DFT results

1. Ti6O7 [R-3]: DFT-r2SCAN heat of formation -2.82 eV per atom
2. CaTeO3 [P21]: DFT-r2SCAN heat of formation -2.12 eV per atom; vs lab value: CaTeO3 (phase not stated): formation enthalpy = -1123 kJ/mol
3. CdSiSb2 [I-42d]: r²SCAN+rVV10 heat of formation 0.04 eV per atom
4. KPd2 [Fd-3m]: DFT-r2SCAN heat of formation -0.05 eV per atom
5. Sn2Sb2Te5 [P-3m1]: HSE06+D3 heat of formation -0.21 eV per atom
6. Hf5TaN6 [C2/m]: DFT-r2SCAN heat of formation -1.74 eV per atom
7. PbGeS2 [Pmc2_1]: HSE06+D3 heat of formation -0.45 eV per atom
8. Li2SnSiS4 [I-42m]: r²SCAN+rVV10 heat of formation -1.01 eV per atom
9. BiMnVO5 [P-1]: DFT-r2SCAN heat of formation -2.11 eV per atom
10. Bi2GeO5 [Cmc21]: DFT-HSE06 heat of formation -1.38 eV per atom
11. Li2Ni2C [P4/mmm]: r²SCAN+rVV10 heat of formation -0.04 eV per atom
12. CrPSe3 [C2/m]: r²SCAN+rVV10 heat of formation -0.45 eV per atom
13. La4Ga2O [I4/mmm]: DFT-r2SCAN heat of formation -1.23 eV per atom
14. K3MoCl6 [P2_1/c]: r²SCAN+U+rVV10 heat of formation -1.92 eV per atom
15. La24BiGa7O48 [Cm]: r²SCANh heat of formation -3.33 eV per atom
16. Cu4TeSe3 [Pmn2_1]: r²SCAN+rVV10 heat of formation -0.12 eV per atom